monoclinic C8H20Br4N2Pb in P21/c was studied in r²SCAN+rVV10, where its electron effective mass along b equals 0.33 m_0 and its electron effective mass along c equals 0.35 m_0. Within r²SCAN+rVV10, Ag4SeS in I41md is found to have an electron effective mass in the ab plane of 0.31 m_0 and an electron effective mass along c of 0.17 m_0. Within DFT-r2SCAN, tetragonal Ag2SiAs2 in I-42d is found to have an electron effective mass in the ab plane of 0.18 m_0 and an electron effective mass along c of 0.61 m_0. Within DFT-r2SCAN, monoclinic ZnBe2F6 in C2/c is found to have an electron effective mass along a direction 20° from [10−1] of 0.67 m_0, an electron effective mass along a direction 14° from [101] of 0.72 m_0 and an electron effective mass along b of 0.73 m_0. trigonal CaMg2As2 in P-3m1 was studied in DFT-r2SCAN, where its electron effective mass in the ab plane equals 0.29 m_0 and its electron effective mass along c equals 2.4 m_0. Within r²SCAN+rVV10, orthorhombic Fr2Ag2TiSe4 in C222 is found to have an electron m* (∥ a) of 0.74 m_0, an electron effective mass along b of 1.1 m_0 and an electron effective mass along c of 1.1 m_0. Within r²SCAN+U, rhombohedral CrPu(BO3)2 in R-3 is found to have an electron effective mass in the ab plane of 16 m_0 and an electron effective mass along c of 13 m_0. Within r²SCAN+U, FeGeO3 clinopyroxene in C2/c is found to have an electron mass 5° off the c-axis of 0.35 m_0, an electron effective mass along b of 0.39 m_0 and an electron eff. mass (5° off the (100) normal) of 0.39 m_0.